Simulation summary

When the (001) surface of Ni (Fm-3m) (13.9 Å film) is calculated with PBE (remark: doubtful: it includes the strain energy of another functional's geometry), the E$_{surf}$ is 2.27 J m-2. Experimentally, Ni (Fm-3m) has a mean surface energy of 1.94 J/m² (at melting point, in vacuum, zero creep).

We ran PBE+D3(BJ) on the (010) surface of In4AlAs2Sb3 (Cm) (4.5 Å film) (remark: doubtful: it includes the strain energy of another functional's geometry) and found that its E$_{surf}$ is 0.55 J m-2.

When the (001) facet of cassiterite (tin dioxide) (t$_{film}$ = 8.1 Å) is calculated with r2SCAN+rVV10 (remark: doubtful: it includes the strain energy of another functional's geometry), the E$_{surf}$ is 2.51 J m-2.

We ran PET-OMat-S (machine-learned potential) on the (100) surface of WSnO4 (Cmmm) (3.4 Å film) and found that its E$_{surf}$ is 1.70 J m-2.

We ran r2SCAN+D3(BJ)-ATM on the (110) facet of Al$_{2}$AgTi (P4/mmm) (t$_{film}$ = 8.1 Å) and found that its E$_{surf}$ is 1.68 J m-2.

When the (100) facet of Zr$_{2}$Si$_{3}$Ge (C2) (t$_{film}$ = 6.7 Å) is calculated with LDA (remark: doubtful: it includes the strain energy of another functional's geometry), the E$_{surf}$ is 1.88 J m-2.

We ran SCAN on the (010) facet of GaAl$_{2}$As$_{3}$ (Imm2) (t$_{film}$ = 12.2 Å) (remark: doubtful: it includes the strain energy of another functional's geometry) and found that its E$_{surf}$ is 0.90 J m-2.

When the (11-20) facet of HgCdSe$_{2}$ (P3m1) (t$_{film}$ = 8.7 Å) is calculated with PET-OMat-S (machine-learned potential), the E$_{surf}$ is 0.16 J m-2.

When the (100) facet of cesium lead bromide (I4/mcm) (t$_{film}$ = 12.2 Å) is calculated with PET-OMAD-S (machine-learned potential), the E$_{surf}$ is 0.12 J m-2.

We ran revPBE on the (100) surface of GaAl4P3As2 (Imm2) (5.9 Å film) (remark: doubtful: it includes the strain energy of another functional's geometry) and found that its E$_{surf}$ is 0.74 J m-2.

We ran PET-OMAD-S (machine-learned potential) on the (11-20) facet of InTaSe$_{2}$ (P-6m2) (t$_{film}$ = 8.5 Å) and found that its E$_{surf}$ is 0.92 J m-2.

We ran MACE-MPA-0 (machine-learned potential) on the (001) facet of lutetium nitride (Fm-3m) (t$_{film}$ = 9.4 Å) and found that its E$_{surf}$ is 1.12 J m-2.

We ran MACE-MPA-0 (machine-learned potential) on the (010) facet of Sn$_{8}$AuPd (C222) (t$_{film}$ = 5.8 Å) and found that its E$_{surf}$ is 0.33 J m-2.

We ran PBE on the (100) facet of Co$_{5}$Fe$_{2}$ (C2/m) (t$_{film}$ = 11.8 Å) and found that its E$_{surf}$ is 2.67 J m-2.

When the (11-20) facet of silver subfluoride (Ag$_{2}$F) (P-3m1) (t$_{film}$ = 5.9 Å) is calculated with r2SCAN, the E$_{surf}$ is 0.80 J m-2.

We ran PBE on the (100) facet of Pd$_{2}$GeSi (Pmma) (t$_{film}$ = 7.3 Å) and found that its E$_{surf}$ is 0.69 J m-2.